Computed values

Crystal	Symmetry	System	Theory	Remark	Result
zinc blende SiGe	-	complex formed by an interstitial F atom and a substitutional Sb impurity at the Si site (F_{i}–Sb_{Si}), an ordered alloy, charge 0, atom: Ge with 3 Si at 2.39 to 2.41 Å, 1 Sb at 2.63 Å and 1 F at 3.06 Å, 2.6 Å from the defect	r2SCAN ΔSCF	such values missed their lab check; one k-point can split like atoms by about 0.3 eV	core-level Ge 2p binding-energy shift (relative to the perfect crystal) 0.20 eV; initial-state part of the Ge 2p shift (relative to the perfect crystal) 0.24 eV; final-state (screening) part of the Ge 2p shift (relative to the perfect crystal) -0.04 eV
diamond-cubic Ge	Fd-3m	complex formed by substitutional S and substitutional C (SGe–CGe), at the measured lattice, charge 0, atom: Ge with 1 C at 1.94 Å and 3 Ge at 2.46 to 2.51 Å, 1.9 Å from the defect	PBEsol ΔSCF on r2SCAN geometries	such values missed their lab check; one k-point can split like atoms by about 0.3 eV	core-level Ge 2p binding-energy shift (relative to the perfect crystal) 0.03 eV